First-principles data

[HSE] tungstenite (WS2) (P63/mmc), point defect Fe_i: dNN(Fe–S) at q = +2 = 2.44 angstrom, dNN(Fe–S) at q = +1 = 2.17 angstrom, dNN(Fe–S) at q = 0 = 2.16 angstrom
[DD-RSH-CAM] rhombohedral MoS2, point defect Fe_Mo: dNN(Fe–S) at q = 0 = 2.42 angstrom, off-center displacement of Fe (charge state 0) = 0.01 angstrom, dNN(Fe–S) at q = -1 = 2.42 angstrom, off-center displacement of Fe (charge state -1) = 0.06 angstrom, dNN(Fe–S) at q = -2 = 2.41 angstrom, off-center displacement of Fe (charge state -2) = 0.02 angstrom